Simulation summary

| crystal | functional | remark | result | experimental value |
|---|---|---|---|---|
| CuGaS₂(110) (I-42d) covered by CuCl(110) (F-43m) | r2SCAN+rVV10 with HSE06 band edges | this method missed its lab check | band offset VBM(CuCl) − VBM(CuGaS₂) 0.01 eV; band offset CBM(CuCl) − CBM(CuGaS₂) 0.19 eV | - |
| CdGeAs₂(100) (I-42d) covered by CdS(100) (F-43m), lattice match 3 | r2SCAN+rVV10 with dielectric-dependent hybrid r2SCAN band edges | not checked against measurements | band offset VBM(CdS) − VBM(CdGeAs₂) -2.01 eV; band offset CBM(CdS) − CBM(CdGeAs₂) 0.14 eV | - |
| Cs₂ZrCl₆(110) (Fm-3m) covered by Ba₂TiO₄(10-1) (P2₁/c) | r2SCAN+rVV10 with HSE06 band edges | - | band offset VBM(Ba₂TiO₄) − VBM(Cs₂ZrCl₆) 1.33 eV; band offset CBM(Ba₂TiO₄) − CBM(Cs₂ZrCl₆) 2.17 eV | - |
| InGaP₂(112) (P-4m2) [zincblende (110)] covered by CuInSe₂(110) (I-42d), lattice match 2 | hybrid DFT (HSE06) | not checked against measurements | band offset VBM(CuInSe₂) − VBM(InGaP₂) 0.18 eV; band offset CBM(CuInSe₂) − CBM(InGaP₂) -0.87 eV | - |
| CuInSe₂(101) (I-42d) covered by Nb₂O₅(100) (C2/c) | r2SCAN+rVV10 with HSE06 band edges | - | band offset VBM(Nb₂O₅) − VBM(CuInSe₂) -3.27 eV; band offset CBM(Nb₂O₅) − CBM(CuInSe₂) 0.10 eV | - |
| SiSe₂(010) (Ibam) covered by Sc₂Te₃(001) (Fddd) | r2SCAN+rVV10 with HSE06 band edges | - | band offset VBM(Sc₂Te₃) − VBM(SiSe₂) 2.11 eV; band offset CBM(Sc₂Te₃) − CBM(SiSe₂) -0.22 eV | - |
| GaAs(110) (F-43m) covered by AlGaAs₂(100) (P-4m2) [zincblende (110)] | hybrid DFT (HSE06) | not checked against measurements | band offset VBM(AlGaAs₂) − VBM(GaAs) -0.24 eV; band offset CBM(AlGaAs₂) − CBM(GaAs) 0.18 eV | the interface of GaAs with Ga0.5Al0.5As: valence band offset = 210 meV (in size, deduced from two-dimensional hole gas at modulation-doped heterojunction) |
| AlInP₂(112) (P-4m2) [zincblende (110)] covered by ZnSnP₂(110) (I-42d), lattice match 2 | r2SCAN+rVV10 | not checked against measurements | band offset VBM(ZnSnP₂) − VBM(AlInP₂) 0.32 eV; band offset CBM(ZnSnP₂) − CBM(AlInP₂) -0.20 eV | - |
| InP(100) (F-43m) covered by MgSiAs₂(001) (I-42d), lattice match 2 | hybrid DFT (HSE06) | not checked against measurements | band offset VBM(MgSiAs₂) − VBM(InP) 0.11 eV; band offset CBM(MgSiAs₂) − CBM(InP) 0.48 eV | - |
| ZnS(100) (F-43m) covered by GaP(100) (F-43m), lattice match 2 | r2SCAN+rVV10 with HSE06 band edges | - | band offset VBM(GaP) − VBM(ZnS) 0.73 eV | the interface of ZnS with GaP: valence band offset = 0.83 eV (GaP's edge is the higher) |
| InGaN₂(100) (Pmc2₁) [wurtzite (11-20)] covered by FeP₂(101) (Pnnm) | r2SCAN+rVV10 with HSE06 band edges | - | band offset VBM(FeP₂) − VBM(InGaN₂) 0.88 eV; band offset CBM(FeP₂) − CBM(InGaN₂) 0.90 eV | - |
| AlInP₂(001) (P-4m2) [zincblende (100)] covered by GaAs(100) (F-43m), lattice match 4 | r2SCAN+rVV10 | not checked against measurements | band offset VBM(GaAs) − VBM(AlInP₂) 0.62 eV; band offset CBM(GaAs) − CBM(AlInP₂) -0.26 eV | the interface of GaAs with In0.5Al0.5P: valence band offset = 0.62 eV (GaAs's edge is the higher), conduction band offset = 0.31 eV (In0.5Al0.5P's edge is the higher) |